DFT results

film of Ni3Ge(110) (Pm-3m) on PtSn(10-10) (P63/mmc) / r2SCAN+rVV10 / work of separation: 2.84 J m⁻² / shortest nearest-neighbor distance across the interface: 2.39 angstrom / work function difference (Ni3Ge minus PtSn): 0.0768 eV
film of Sr3Sn2O7(100) (Cmcm) on bismuth indate (110) (Pna21) / r2SCAN+rVV10 / work of separation: 1.02 J m⁻² / shortest nearest-neighbor distance across the interface: 2.17 angstrom / interface dipole potential step ΔV: -1.75 eV
film of gadolinium orthogallate (001) (Pnma) on polonium dioxide (110) (Fm-3m) / r2SCAN+rVV10 / work of separation: 1.40 J m⁻² / shortest nearest-neighbor distance across the interface: 2.28 angstrom / interface dipole potential step ΔV: 1.43 eV
I41/a CaZnF4(101) on P63/mmc BN(0001) / r2SCAN+rVV10 / work of separation: 0.306 J m⁻² / shortest nearest-neighbor distance across the interface: 2.39 angstrom / interface dipole potential step ΔV: 0.800 eV
film of indium(110) (I4/mmm) on bismuth(01-12) (R-3m), coincidence cell 3 / r2SCAN+rVV10 / work of separation: 0.731 J m⁻² / shortest nearest-neighbor distance across the interface: 3.15 angstrom / work function difference (In minus Bi): 0.0630 eV
film of aluminum(110) (Fm-3m) on tantalum(110) (Im-3m), coincidence cell 2 / r2SCAN+rVV10 / work of separation: 3.65 J m⁻² / shortest nearest-neighbor distance across the interface: 2.66 angstrom / work function difference (Al minus Ta): -0.686 eV
Fm-3m TaN(100) on R-3m RbLuS2(10-14) / r2SCAN+rVV10 (remark: this method failed a lab check: work of separation) / work of separation: 0.904 J m⁻²
film of zirconium trialuminide (001) (I4/mmm) on indium vanadate (011) (Cmcm) / r2SCAN+rVV10 (remark: this method failed a lab check: work of separation) / work of separation: 1.75 J m⁻²
film of magnesium tantalate (100) (P42/mnm) on barium zirconate (100) (Pm-3m) / r2SCAN+rVV10 / work of separation: 1.42 J m⁻² / shortest nearest-neighbor distance across the interface: 1.82 angstrom / interface dipole potential step ΔV: 1.88 eV
film of copper(I) iodide (10-10) (P63mc) on zinc tungstate (111) (P2/c) / r2SCAN+rVV10 / work of separation: 0.414 J m⁻² / shortest nearest-neighbor distance across the interface: 1.96 angstrom / interface dipole potential step ΔV: 0.0526 eV
film of arsenic pentoxide (101) (P212121) on boron nitride (0001) (P63/mmc) / r2SCAN+rVV10 / work of separation: 0.205 J m⁻² / shortest nearest-neighbor distance across the interface: 2.85 angstrom / interface dipole potential step ΔV: 0.262 eV
film of Ag2BaGeS4(001) (I-42m) on strontium selenide (100) (Fm-3m) / r2SCAN+rVV10 / work of separation: 0.415 J m⁻² / shortest nearest-neighbor distance across the interface: 2.92 angstrom / interface dipole potential step ΔV: 0.642 eV
film of pentamolybdenum trisilicide (110) (I4/mcm) on Ba2ZnSb2(010) (Ibam) / r2SCAN+rVV10 (remark: this method failed a lab check: work of separation) / work of separation: 1.42 J m⁻²
film of tungsten disulfide (0001) (P63/mmc) on barium titanate (100) (P4mm) / r2SCAN+rVV10 / work of separation: 0.489 J m⁻² / shortest nearest-neighbor distance across the interface: 2.85 angstrom / interface dipole potential step ΔV: -0.321 eV
C2/m Ni3Sn4(001) on Pbca PdSe2(001) / r2SCAN+rVV10 (remark: this method failed a lab check: work of separation) / work of separation: 0.917 J m⁻²
film of cadmium germanium arsenide (101) (I-42d) on titanium dioxide (110) (P42/mnm) / r2SCAN+rVV10 / work of separation: 0.452 J m⁻² / shortest nearest-neighbor distance across the interface: 2.34 angstrom / interface dipole potential step ΔV: -0.400 eV
film of Mg2NF(001) (I41/amd) on germanium(110) (Fd-3m), coincidence cell 3 / r2SCAN+rVV10 / work of separation: 0.785 J m⁻² / shortest nearest-neighbor distance across the interface: 2.04 angstrom / interface dipole potential step ΔV: -2.00 eV
film of Pd3Sn(100) (Pm-3m) on potassium manganese fluoride (100) (Pm-3m) / r2SCAN+rVV10 (remark: this method failed a lab check: work of separation) / work of separation: 1.05 J m⁻²
film of Co2Al9(101) (P21/c) on copper(111) (Fm-3m), coincidence cell 2 / r2SCAN+rVV10 / work of separation: 2.87 J m⁻² / shortest nearest-neighbor distance across the interface: 2.29 angstrom / work function difference (Co2Al9 minus Cu): -0.712 eV
film of ruthenium(10-10) (P63/mmc) on Ni2In3(10-10) (P-3m1) / r2SCAN+rVV10 / work of separation: 4.42 J m⁻² / shortest nearest-neighbor distance across the interface: 2.56 angstrom / work function difference (Ru minus Ni2In3): 0.607 eV
film of platinum silicide (011) (Pnma) on cadmium sulfide (10-10) (P63mc) / r2SCAN+rVV10 (remark: this method failed a lab check: work of separation) / work of separation: 1.02 J m⁻²
Pm-3m RuAl(100) on Fm-3m TiC(100) / r2SCAN+rVV10 / work of separation: 5.55 J m⁻² / shortest nearest-neighbor distance across the interface: 1.98 angstrom / work function difference (RuAl minus TiC): -0.279 eV
film of Nb3Si(100) (P42/n) on tungsten disilicide (001) (I4/mmm) / r2SCAN+rVV10 / work of separation: 4.15 J m⁻² / shortest nearest-neighbor distance across the interface: 2.36 angstrom / work function difference (Nb3Si minus WSi2): -0.846 eV
film of lithium(110) (Im-3m) on zinc telluride (110) (F-43m) / r2SCAN+rVV10 (remark: this method failed a lab check: work of separation) / work of separation: 1.09 J m⁻²